First-principles data

Calculations on Ni substituting for Mn (Ni_Mn) in VMnFeGa (space group F-43m) (sublattice concentration 1/8) with PBEsol+DMFT yield a maximum long-time d-shell magnetic moment in the paramagnetic phase of 0.860 μB and a largest unscreened (instantaneous) d-shell local moment of 2.068 μB.
With GGA-PBEsol, we obtain for a (100) film of SrAg2GaS4 (about 10 Å thick (on the ordered crystal's own axes), with O for the outermost S) a work function of 5.2 eV.
Calculations on S substituting for O (S_O) (next to 2 Al, 1 Mg and 1 Zn) in ordered Mg0.5Zn0.5Al2O4 (space group R3m) (sublattice concentration 1/16) with r²SCAN (remark: doubtful) yield a substitutional energy of 5.6 eV.
Calculations on a (110) slab of MnAgAl2 (space group P4/mmm) (9.8 Å thick layer) with r²SCAN yield an average nearest-neighbour interatomic distance of 2.698 Å, a film thickness measured between the outermost atomic centers of 8.248 Å and a smallest interatomic separation of 2.631 Å.
Calculations on NbVMo2B4 (space group Amm2) with GGA-PBEsol yield a θD^el of 797.1 K.
Calculations on a sheet of NpSeO5 with HSE (remark: doubtful: the cell isn't fully relaxed) yield an electron affinity (EA) of 4.6 eV.
Calculations on a (100) slab of HfCrSi (space group Pnma) (13.3 Å thick layer) with BLYP yield a net magnetic moment μ of 0.3 μB per atom.
With HSE, we obtain for ordered In0.875Al0.125P0.875As0.125 (space group Pm) a calculated largest energy gap near the Fermi level of 1.415 eV and a calculated occupied-unoccupied gap of 1.415 eV.
Calculations on a (001) slab of Ti2Ni (space group I4/mmm) (14.4 Å thick layer) with LDA yield a density of electronic states g(E) within roughly 0.2 eV on either side of the Fermi level of 1.692 states/eV per atom and a largest local spin magnetic moment μ_spin of 0.000 μB.
Calculations on a neutral Rh vacancy in SrPdRhGe2 (space group P4/nmm) (30-atom cell) with r²SCAN+D3(BJ)-ATM yield a density of electronic states g(E) within roughly 0.4 eV on either side of the Fermi level of 0.458 states/eV per atom.
Calculations on Ca4Ag2BiSbS8 (space group C2/m) with PBE0 (remark: doubtful: it includes the strain energy of another functional's geometry) yield an enthalpy of mixing ΔH_mix from the P2/m end members Ca2AgBiS4 and Ca2AgSbS4 of 0.716 meV per atom.
Calculations on Zn substituting for In (Zn_In) in InGa5S6 (space group P3m1) (sublattice concentration 1/4) with MGGAC yield a largest local spin magnetic moment μ_spin of 0.128 μB.
With r²SCAN, we obtain for Ti2NbMo5 (space group I4/mmm) a density ρ of 8.727 g/cm³, an average nearest-neighbour interatomic distance of 2.744 Å, a unit-cell edge length a of 6.333 Å, a c of 6.342 Å, a mean separation ⟨d⟩ between titanium and its 8 closest neighbors of 2.744 Å and a mean separation ⟨d⟩ between niobium and its 8 closest neighbors of 2.744 Å.
With HSE, we obtain for a (111)-oriented film of Cu3Sn (thickness ~9 Å, In replacing the outermost Sn atoms) (remark: doubtful: this k-mesh is coarse for a metal) a work function of 4.4 eV.
Calculations on Ti2PtPdIn2 (space group P-6m2) with r²SCAN yield a unit-cell edge length a of 4.638 Å and a c of 5.561 Å.
With MACE-MPA-0 (machine-learned potential), we obtain for a neutral Ge vacancy (site 2 of 3) in Si6CGe5 (space group C222) (24-atom cell, from the pure elements) a defect formation energy of 2.1 eV.
Calculations on AuSn2Sb (space group R-3m) with r²SCAN yield a density of electronic states g(E) within roughly 0.2 eV on either side of the Fermi level of 0.388 states/eV per atom and an average vF of 10.46 10⁵ m/s.
Calculations on a (010) slab of NbV2C (space group Cmcm) (13.2 Å thick layer) with r²SCAN+D3(BJ)-ATM yield a work function of 3.9 eV.
With GGA-PBEsol, we obtain for ordered Zn0.6Hg0.4Se0.4Te0.6 (space group Imm2) an average volume per atom of 28 Å³/atom.
Calculations on the (11-20) surface of BaCdOS (space group P63mc) (6.3 Å film) with r²SCAN yield an electron affinity (EA) of 2.3 eV.
With BLYP, we obtain for a neutral P vacancy (V_P) (9-fold site) in MnPdP (space group P31m) (27-atom host supercell, chemical potentials taken from the elemental phases) (remark: doubtful: it includes the strain energy of another functional's geometry) a defect formation energy of 2.2 eV.
Calculations on a neutral N vacancy (V_N) (site 2 of 7) in Sc4In2AlN7 (space group Imm2) (28 atoms/cell) with GGA-PBEsol (remark: doubtful) yield a total spin magnetic moment of the cell of 0.194 μB and a largest local spin magnetic moment μ_spin of 0.023 μB.
With GGA-PBEsol, we obtain for a (010) slab of Pd3CuGa2 (space group Ibam) (6.6 Å thick layer) a surface energy σ of 1.2 J/m2.
Calculations on ordered TlO3Br0.5Cl0.5 (space group R3m) with MACE-MPA-0 (machine-learned potential) (remark: doubtful: it relaxed to a cell whose proportions differ from the given one's by over 8%) yield a ΔHf of -0.5 eV atom⁻¹.
Calculations on a (010) slab of VNbO4 (space group Pbcn) (11.5 Å thick layer) with HSE (remark: doubtful: it includes the strain energy of another functional's geometry) yield a surface energy σ of 1.1 J/m2.
Calculations on Mg2Ir5GaB2 (space group P4/mbm) with r²SCAN+rVV10 yield a density of electronic states g(E) within roughly 0.4 eV on either side of the Fermi level of 0.263 states/eV per atom.
With HISS, we obtain for a (110) slab of Ca2V2O7 (space group C2/m) (5.6 Å thick layer) a valence band maximum below the vacuum level of 8.5 eV.
Calculations on Ge substituting for C (Ge_C) in RbCrC2O6 (space group R-3) (sublattice concentration 1/8) with r²SCAN+rVV10 yield a substitutional energy of 0.9 eV.
With MACE-MPA-0 (machine-learned potential), we obtain for LaBiO2Te (space group I4mm) an average volume per atom of 22 Å³/atom.
Calculations on RbNaPb2SbAs (space group Cm) with r²SCAN-L (remark: doubtful: it includes the strain energy of another functional's geometry) yield a ΔHf of -0.4 eV atom⁻¹.
With HSE12, we obtain for a 2D sheet of ordered Hf0.6Ti0.4SSe (space group Cm) (number of layers: 2) a valence band maximum below the vacuum level of 6.2 eV.
Calculations on Mn4FeNi5 (space group C2/m) with MEAM (force field) yield a G_Hill of 32.91 GPa, an isotropic Young's modulus in the Voigt–Reuss–Hill (VRH) scheme of 92.07 GPa, a Hill-averaged Poisson ratio of 0.399, a speed of sound (longitudinal, polycrystalline) of 4.942 km s⁻¹, a vt (polycrystal) of 2.027 km s⁻¹ and a θD^el of 300.1 K.